Calculated properties

Ge (C2/m, #12) / HSE06 / calculated electronic band gap: 0.00 eV
Cu$_{6}$Au$_{3}$Si (C2/m, #12) / r2SCAN / calculated electronic band gap: 0.00 eV
Ge$_{3}$Te$_{2}$O$_{12}$ (P2$_{1}$3, #198) / HSE06 / calculated electronic band gap: 3.93 eV
TlGaO$_{2}$(OH)F·H$_{2}$O (Cmc2$_{1}$, #36) / HSE06+D3 / calculated electronic band gap: 2.29 eV
spinel CdIn$_{2}$Se$_{4}$ (Fd-3m, #227) / HSE06 / calculated electronic band gap: 1.14 eV [measured: CdIn2Se4 (pseudocubic, P-42m): band gap 1.61 eV (300 K, indirect, optical)]
CsCdThPSe$_{2}$ (Cmcm, #63) / DD-r²SCANH with spin-orbit coupling / calculated electronic band gap: 2.59 eV
Cu$_{4}$Al$_{4}$PSe$_{6}$Br (F-43m, #216) / PBEsol / calculated electronic band gap: 0.90 eV
PbTeO$_{3}$ (C2/c, #15) / r2SCAN / calculated electronic band gap: 3.57 eV
Mg$_{2}$V$_{5}$B$_{12}$ (R-3m, #166) / PBEsol / calculated electronic band gap: 0.00 eV
Al$_{32}$AsP$_{31}$ (Pm, #6) / an optimally tuned hybrid with spin-orbit coupling / calculated electronic band gap: 2.21 eV
Sc$_{2}$W$_{7}$ (I4/mmm, #139) / r²SCAN+rVV10 / calculated electronic band gap: 0.00 eV
CaMgCd$_{2}$S$_{4}$ (Pc, #7) / HSE06 / calculated electronic band gap: 3.30 eV
LaAlO$_{3}$ (I4/mcm, #140) / HSE06 / calculated electronic band gap: 4.94 eV [measured: LaAlO3 (perovskite, R-3c): band gap 5.6 eV]
LiCl·H$_{2}$O (Pmma, #51) / r²SCAN+rVV10 / calculated electronic band gap: 5.43 eV
Sr$_{11}$P$_{6}$O$_{2}$ (C2, #5) / G0W0 with spin-orbit coupling / calculated electronic band gap: 2.18 eV
Li$_{2}$SiN$_{2}$ (I-42d, #122) / HSE06 / calculated electronic band gap: 5.80 eV